DFT results

## 4H-SiC (P63mc), Na on C's site, 4H polytype, hexagonal (h) C site, charge +3, Na relaxed off the site, like an interstitial beside a vacancy, no free-carrier scattering, averaged over directions
PBEsol (partly with r2SCAN force constants) + T-matrix and Boltzmann transport results
remark: the same calculation in r2SCAN missed its lab check on dopants that give free carriers; the defect's scattering is probably a little low; from a small supercell, whose images affect the defect strongly; rough, as a distortion around the defect is nearly unstable
lattice thermal conductivity at 300 K (1e17 defects/cm³): 421 W/(m K)
lattice thermal conductivity at 300 K (1e18 defects/cm³): 395 W/(m K)
lattice thermal conductivity at 300 K (1e19 defects/cm³): 292 W/(m K)
lattice thermal conductivity at 300 K (1e20 defects/cm³): 126 W/(m K)